## indium zinc oxide (amorphous, 2 In per 1 Zn), Zn atom (bonded to 4 O; 3.92 Å from the defect) at interstitial H (charge -1; as H on metal; nearest metals Zn at 1.7 Å, In at 2.1 Å, In at 2.2 Å, In at 3.0 Å and In at 3.0 Å)
r²SCAN results
remark: not checked against measurements; a learned potential made the glass; usually not the lowest form at this charge; without the cell's charged background, about 0.2 eV higher per unit of positive charge; with the core hole its sign may differ
ΔE_B(Zn 1s, initial state) with respect to the pristine-film Zn average: -0.05 eV
defect-induced initial-state shift in the Zn 1s binding energy of the same atom: 0.00 eV